Computed values

Task: estimate the r2SCAN+rVV10 result for the reaction O-Hf(C5H5)(NMe2)2* + H2O → O-Hf(C5H5)(NMe2)(OH)* + HNMe2 (co-reactant's ligand exchange; following O-H* + HfCp(NMe2)3 → O-Hf(C5H5)(NMe2)2* + HNMe2; the grafted Hf is bonded to one O and one OH of the surface) on non-crystalline HfO$_2$ with 6.7 surface OH per nm² (1.19 nm² supercell) (remark: one patch of a glass that a learned potential made).
Answer: ΔE$_{ZPE}$ of the intrinsic activation barrier (adsorbed state → TS) -0.03 eV, zero-point vibrational energy (ZPVE) correction to the TS energy, relative to the separated reactants 0.06 eV, zero-point vibrational contribution to ΔE$_{ads}$ in the pre-reaction state 0.10 eV and zero-point vibrational energy (ZPVE) correction to the reaction energy between separated reactants and separated products 0.08 eV

Task: estimate the ωB97M-V/SMD//B3LYP-D4 with 12 explicit outer waters result for the reaction [Fe(C$_3$H$_2$O$_4$)(H$_2$O)$_4$](aq) ⇌ [Fe(C$_3$H$_2$O$_4$)(OH)(H$_2$O)$_3$]⁻(aq) + H⁺(aq) (ligand, in any protonation state: malonate) (remark: this method missed its lab check; the method's mean absolute error on like measurements is 1.6 log units).
Answer: −log K$_a$ at 25 °C 9.6 and standard Gibbs free energy change for the reaction at 25 °C 54.8 kJ mol⁻¹

Q: What does TASK give for interstitial oxygen near the interfaces of SiO$_2$ with the two polar faces of 4H-SiC (model 3) (5.6 Å from interface 1 into the 4H-SiC, Si-face (0001) 4H-SiC in contact with SiO$_2$, 1×C + 2×Si bonds for Q = +2, 4×Si bonds for Q = -2) (remark: one site in one model; its depth differs with its charge; the same calculation in HSE06 missed its lab check)?
A: The disproportionation energy U_eff for 2 D^q → D^(q+1) + D^(q−1), q = +1 is 0.55 eV.

Q: What does DFT-r2SCAN give for an O atom (bonded to 3 In and 1 Zn; 2.77 Å from the defect) at an O vacancy holding one H (charge +1; as H on metal; the missing O was bonded to 2 In, 1 Ga and 1 Zn; nearest metals Ga at 1.6 Å, Zn at 2.1 Å, In at 2.4 Å, In at 2.5 Å and Ga at 3.2 Å) in amorphous 4:1:1 indium-gallium-zinc oxide (remark: not checked against measurements; a learned potential made the glass; without the cell's charged background, about 0.2 eV higher per unit of positive charge; with the core hole its sign may differ)?
A: The O 1s binding energy shift in the initial-state approximation, relative to the O mean in the pristine film is -0.02 eV and the initial-state O 1s core-level binding energy shift relative to the same atom in the defect-free structure is 0.16 eV.

Q: What does r2SCAN with HSE06 band edges give for cerium substituting for gallium (CeGa) in ordered Ga$_{0.25}$Al$_{0.75}$P in P$\bar{4}$3m (ordered phase of the alloy, optimal growth conditions for incorporation, chemical potentials of -2.51 eV (Ce) and 0 eV (Ga) relative to their elemental references) (remark: not converged with the cell's size; the defect may not keep this charge in a larger cell; not checked against measurements)?
A: The formation energy in the +2 charge state with the Fermi level at the valence band maximum is 2.68 eV.

Q: What does r2SCAN+rVV10 give for a 3-atom Sn cluster supported on H-covered Ru(0001) (one full layer of H, all in fcc hollows) (remark: this method missed its lab check; reactions weren't searched for, so a lower one may exist)?
A: The energy of the configuration with broken surface bonds relative to the lowest-energy intact one is 0.16 eV.

Q: What does r2SCAN ΔSCF on r2SCAN+rVV10 geometries give for a Cl atom (bonded to Si of the surface) of reacted Cl2 (split into Cl (on Ge) and Cl (on Si)) on Si0.5Ge0.5(100), with OH on each dimer's Si and H on its Ge, on alternate sides of the row (coverage 0.82 per nm²) (remark: one random arrangement of the alloy; other products may be lower)?
A: The E$_B$(Cl 2p3/2) (adsorbate-free surface E$_{vac}$ = 0, calibrated to one experimental line) is 203.67 eV.

Q: What does rev-vdW-DF2 give for the Al(CH$_3$)$_2$–H bond-breaking step AlH(CH$_3$)$_2$* → Al(CH$_3$)$_2$* + H* on Al-terminated Al$_3$Ti(110) with 3.6 CH$_3$CH(CH$_3$)O nm⁻² preadsorbed (supercell area of 1.4 nm²) (remark: this method puts whole depositions too far uphill; the layer rearranges into a higher form than its reference, and a lower one may exist; an adsorbed state may be short-lived)?
A: The reaction energy at infinite separation of the adsorbed species is -0.79 eV.

Task: estimate the transition-state theory on r2SCAN+rVV10 result for the reaction O-H* + AlMe2(OiPr) → O-AlMe(OiPr)* + CH4 (first ligand exchange) on amorphous Ta2O5 with 4.7 OH per nm² (1.27 nm² cell) (remark: this method missed its lab check on barriers; one patch of a glass that a learned potential made).
Answer: common logarithm of the rate constant in s⁻¹ for the adsorbed reactant to cross the barrier at 100 °C 4.2, common logarithm of the rate constant in s⁻¹ for the adsorbed reactant to cross the barrier at 200 °C 5.7, common logarithm of the rate constant in s⁻¹ for the adsorbed reactant to cross the barrier at 300 °C 6.8 and common logarithm of the rate constant in s⁻¹ for the adsorbed reactant to cross the barrier at 400 °C 7.5

Task: estimate the r2SCAN+rVV10//rev-vdW-DF2 result for bond scission in SiCl$_3$OH* to give SiCl$_3$* and OH* on Si-terminated Mo$_3$Si(110) with a pre-existing O adlayer of 11.8 atoms per nm² (supercell area of 1.35 nm²) (remark: the same calculation in rev-vdW-DF2 missed its lab check on clean surfaces' barriers; the layer has a lower arrangement that the search missed; the surface itself rearranges; only an estimate, as no saddle converged).
Answer: apparent activation barrier, referenced to the gas-phase reactant 0.91 eV and transition-state energy relative to that on the clean surface, both referenced to the gas phase 1.12 eV

Task: estimate the rev-vdW-DF2 result for an Al-terminated NiAl(100) slab with adsorbed acac (1.0 nm² cell, acac: acetylacetonate).
Answer: work function at a coverage of 1.0 per nm² 3.65 eV, average net Bader charge on each adsorbate at 1.0 nm^-2 -2.48 e, work function at a coverage of 2.0 per nm² 3.30 eV, average net Bader charge on each adsorbate at 2.0 nm^-2 -2.49 e, work function at a coverage of 3.0 per nm² 3.33 eV and average net Bader charge on each adsorbate at 3.0 nm^-2 -2.31 e

Task: estimate the DFT-HSE06 result for the arsenic-vacancy pair (AsGa–VGa) in ZB GaAs (overall spin moment 1 μB when the defect charge is 0, 0 μB when it is -1) (remark: such energies were too low in their lab check).
Answer: vertical emission energy for radiative electron capture at charge state 0 0.81 eV and vertical photoionization energy for hole emission from charge state 0 0.53 eV